First-principles data

Mg2SeS [R3m] by r2SCAN meta-GGA -> volume 24.4 Å³/atom
Cs2SnTe3 [P21/c] by r2SCAN+rVV10 -> shear modulus 5 GPa, Young's modulus 13 GPa